With HSE06, we obtain for a Ga vacancy with added 2 H near the interface of Al2O3 on As-terminated In0.5Ga0.5As(001) (5.4 Å deep in In0.5Ga0.5As, interface 1, top As-terminated In0.5Ga0.5As(001)/Al2O3 interface) (remark: one site in one model; not checked against measurements) a binding energy (positive if bound) relative to 2 free H atoms (charge -1 before and after) of 5.71 eV.
Calculations on an O vacancy with added 2 H near the interface of amorphous Al2O3 on ZnO(11-20) (0.5 Å into the ZnO from interface 1) with HSE06 (remark: one site in one model; the passivant doesn't stay bonded at the defect; a nearby site is lower; a lower state of another sort isn't counted; not checked against measurements) yield a binding energy (positive if bound) relative to 2 free H atoms (Fermi level at the VBM of ZnO) of 9.18 eV and a binding energy (positive if bound) relative to 2 free H atoms (Fermi level at mid-gap of ZnO) of 6.65 eV.
Calculations on an O vacancy with added 2 H near the interface of amorphous Al2O3 on SnO(001) (1.1 Å into the a-Al2O3 from interface 1) with HISS (remark: one site in one model; not checked against measurements) yield a binding energy (positive if bound) relative to 2 free H atoms (charge 0 before and after) of 5.61 eV, a binding energy (positive if bound) relative to 2 free H atoms (Fermi level at the VBM of SnO) of 5.61 eV, a binding energy (positive if bound) relative to 2 free H atoms (Fermi level at mid-gap of SnO) of 5.61 eV and a binding energy (positive if bound) relative to 2 free H atoms (Fermi level at the CBM of SnO) of 5.61 eV.
Calculations on the V_O + 2H defect close to the Al2O3/GaN(0001) interface (0.8 Å into amorphous Al2O3 from interface 1 (Ga face, (0001), of GaN)) with HISS (remark: one site in one model; a lower structure may be missing; the passivant doesn't stay bonded at the defect; a nearby site is lower; a lower state of another sort isn't counted; not checked against measurements) yield a binding energy (positive if bound) relative to 2 free H atoms (Fermi level at the VBM of GaN) of 7.64 eV.